Computed values

wurtzite gallium(III) nitride, defect pair of a Ga vacancy defect and an interstitial F atom, total magnetic moment 1 μB for q = -1 and 0 μB for q = -2 | HISS (remark: such values missed their lab check) | photon energy of vertical emission on electron capture at charge -1, if radiative: 0.88 eV | optical ionization energy (vertical) for electron detrapping from charge -2: 2.38 eV | vertical PL energy, valence band hole captured by the defect at q = -2: 1.68 eV | vertical photoionization energy for hole emission from charge state -1: 3.18 eV
4H-silicon carbide, defect pair of a C vacancy defect and an interstitial H atom, C(h) site, total magnetization 0 μ_B (q = +3) and 1 μ_B (q = +2), metastable structure at q = +3 | DD-r2SCAN (remark: one charge is never the lowest (negative U); such values missed their lab check) | photon energy of vertical emission on electron capture at charge +3, if radiative: 1.79 eV | optical ionization energy (vertical) for electron detrapping from charge +2: 3.24 eV | vertical PL energy, valence band hole captured by the defect at q = +2: 0.26 eV | vertical photoionization energy for hole emission from charge state +3: 1.71 eV
α-aluminum oxide, interstitial Pt atom, total magnetic moment 0 μB for q = +4 and 1 μB for q = +3 | DFT-HSE06 (remark: the same atoms are lower as another defect; an unsure charge correction; such energies were too low in their lab check) | photon energy of vertical emission on electron capture at charge +4, if radiative: 4.13 eV | optical ionization energy (vertical) for electron detrapping from charge +3: 7.67 eV | vertical PL energy, valence band hole captured by the defect at q = +3: 0.44 eV | vertical photoionization energy for hole emission from charge state +4: 3.98 eV
m-hafnia, defect pair of a Sn dopant on a Hf site and a Ta dopant on a Hf site, total magnetic moment 1 μB for q = -2 and 2 μB for q = -3 | HISS (remark: the pair isn't bound at some charges; the host also self-traps holes; such values missed their lab check) | vertical PL energy, valence band hole captured by the defect at q = -3: 5.32 eV
β-gallium(III) oxide [No. 12], defect pair of a C dopant on an O site and an interstitial H atom, 3-fold Ga-coordinated O site, mean distance 1.91 Å, total magnetic moment 1 μB for q = +2 and 0 μB for q = +1, metastable configuration for q = +1 | DFT-HSE06 (remark: it has rearranged away from the named sites; one charge is never the lowest (negative U); such energies were too low in their lab check) | photon energy of vertical emission on electron capture at charge +2, if radiative: 0.32 eV | optical ionization energy (vertical) for electron detrapping from charge +1: 3.75 eV
beta-silicon nitride [No. 176], Tc dopant on a Si site, total magnetic moment 3 μB for q = -4 and 2 μB for q = -5 | DFT-HSE06 (remark: one charge is never the lowest (negative U); an unsure charge correction; such energies were too low in their lab check) | photon energy of vertical emission on electron capture at charge -4, if radiative: 0.53 eV | optical ionization energy (vertical) for electron detrapping from charge -5: 1.77 eV | vertical PL energy, valence band hole captured by the defect at q = -5: 4.00 eV | vertical photoionization energy for hole emission from charge state -4: 5.23 eV